Calculated properties

Q: What does r2SCAN give for YTa3O9 (P21/m, No. 11)?
A: The magnetic moment per atom is 0.00 μB per atom.

Task: estimate the r2SCAN result for Li2Ca6Zn (Fmmm, No. 69).
Answer: magnetic moment per atom 0.00 μB per atom

Q: What does HSE06 give for calcium ferrite-type CaAl2O4 (Pnma, No. 62)?
A: The magnetic moment per atom is 0.00 μB per atom.

Task: estimate the r2SCAN+rVV10 result for pyrite-type palladium diantimonide.
Answer: magnetic moment per atom 0.00 μB per atom

Experimentally, Co2NbGa (Fm-3m) has a saturation moment per atom of 0.347 μB (at 4.2 or 5 K).
Task: estimate the r2SCAN result for Co2NbGa (F-43m).
Answer: magnetic moment per atom 0.00 μB per atom

Q: What does HSE06 give for Ba2ZnO3 (C2/c, No. 15)?
A: The magnetic moment per atom is 0.00 μB per atom.

Q: What does PBEsol give for Ti2V (I4/mmm, No. 139)?
A: The magnetic moment per atom is 0.00 μB per atom.

Task: estimate the r2SCAN result for Mn3Ga2Al (P4/mmm, No. 123).
Answer: magnetic moment per atom 0.00 μB per atom

Task: estimate the r2SCAN result for GdTeBr (Pmmn, No. 59).
Answer: magnetic moment per atom 0.00 μB per atom

Q: What does r2SCAN give for Zr2Fe2Ni5 (C2/m, No. 12)?
A: The magnetic moment per atom is 0.00 μB per atom.

Task: estimate the r2SCAN result for Fe2Co3Ge (P-3m1).
Answer: magnetic moment per atom 1.83 μB per atom

Task: estimate the r2SCAN result for GeMo2O8 (P2/c, No. 13).
Answer: magnetic moment per atom 0.00 μB per atom